We ran PBE on LiMnPO4 in Cmcm and found that its density is 3.48 g/cm³, its energy above competing phases is 23 meV/atom and its cohesive energy is 5.14 eV/atom. When LiMnPO4 (lithiophilite, Pnma) is measured, the density is 3.34 g/cm³ (specific gravity).
We ran the learned potential PET-MAD, at its own relaxed structure and not DFT's on CsKNb2O6 in P-1 and found that its volume, as a learned potential alone relaxes it is 17.70 Å³ per atom, its formation energy, as a learned potential alone relaxes it is -2.722 eV per atom and its energy above rivals, as a learned potential alone relaxes it is 34 meV per atom.
We ran r2SCAN+rVV10 on Li7YbBi3 intermetallic in I4mm and found that its shear modulus is 23.9 GPa and its Young's modulus is 57 GPa.
When NiMoO(PO4) in C2/c is calculated with r2SCAN, the computed least direct gap is 1.22 eV.
When HgPt2I6 (mercury platinum iodide) in C2/m is calculated with HSE06, the computed band gap is 1.8 eV.
We ran r2SCAN+rVV10 on Fe2OBr2F in P-1 and found that its volume is 21 Å³ per atom.
When Ba3Ta6Si4O26 in P-62m is calculated with G₀W₀@r2SCAN, before the exciton, the computed band gap by G0W0, before the exciton is 5.20 eV.
We ran r2SCAN on Sc6BeZnN2 (scandium beryllium zinc nitride) in Fm-3m and found that its net moment is 0.0 μB per atom.
When NbPS in Immm is calculated with r2SCAN, the shear modulus is 84 GPa and the Young's modulus is 213 GPa.
When Lu2TiWO8 (lutetium titanium tungsten oxide) in P2 is calculated with r2SCANh, the computed least direct gap is 4.27 eV, the density is 8.58 g/cm³ and the energy above competing phases is -6 meV/atom.
We ran PBE on Cs3NaSn4 intermetallic in Cmcm and found that its volume is 48 Å³ per atom.
When Cs2Ag2MnTe4 in I-4m2 is calculated with r2SCAN+rVV10, the net moment is 0.0 μB per atom.
We ran r2SCAN (on a learned potential's structures, which DFT didn't relax again where its forces were small, with any size correction from that potential's own relaxations) on NaAcO2 (sodium actinium oxide) in I4_1/amd (ion: Na, by: vacancy, directions: 1) and found that its migration barrier for Na by vacancies is 0.63 eV.
We ran HSEsol on MgAl2Se4 (magnesium aluminum selenide) in P3m1 and found that its volume is 23 Å³ per atom.
We ran HSE06 on NaAuTe (sodium gold telluride) in R-3c and found that its computed least direct gap is 2.13 eV.
When Pb2Fe(CN)6 in P-3 is calculated with r2SCAN, the computed least direct gap is 3.77 eV.
When KMnCrF6 (potassium manganese chromium fluoride) in P4/nmm is calculated with PBE, the largest atomic moment is 4.02 μB, the magnetisation is 0.69 T and the lead of parallel spins over the best other order is 1 meV per magnetic atom.
We ran r2SCAN+rVV10 on CsK4Cl5 (cesium potassium chloride) in Pmmn and found that its density is 2.39 g/cm³, its energy above competing phases is 20 meV/atom and its cohesive energy is 3.38 eV/atom.
We ran r2SCAN on PaSi2 (protactinium silicide) in I4_1/amd (nonmagnetic calculation) and found that its density is 8.59 g/cm³, its cohesive energy is 5.76 eV/atom and its states at Fermi level is 0.924 per eV per atom.
When LaHf4Zn8 in P6/mmm is calculated with r2SCAN, the net moment is 0.0 μB per atom.
We ran r2SCAN on ZrNb2H4 in I41/a and found that its density is 6.81 g/cm³, its energy above competing phases is 60 meV/atom, its cohesive energy is 4.36 eV/atom and its states at Fermi level is 0.43 per eV per atom.
When Heusler Ru2TiSn (temperature: 300, doping: 20) is calculated with scattering in proportion to the density of states in r2SCAN with spin-orbit coupling, the Seebeck coefficient with 10²⁰ electrons per cm³ at 300 K, with scattering in proportion to the density of states is -123 μV/K and the Seebeck coefficient with 10²⁰ holes per cm³ at 300 K, with scattering in proportion to the density of states is 32 μV/K.
When ScNi4Si (scandium nickel silicide) in Cmmm is calculated with r2SCAN, the net moment is 0.0 μB per atom.
We ran r2SCAN+rVV10 on monoclinic thorium dicarbide and found that its net moment is 0.0 μB per atom.